SiH3N(CH3)2 on the Ni/Si-terminated (111) surface of NiSi at an initial PF3 coverage of 2.6 nm⁻², 1.16 nm² surface supercell by rev-vdW-DF2 (remark: the layer rearranges into a higher form than its reference, and a lower one may exist; an adsorbed state may be short-lived) => longest silicon-hydrogen bond length in the adsorbate 1.75 Å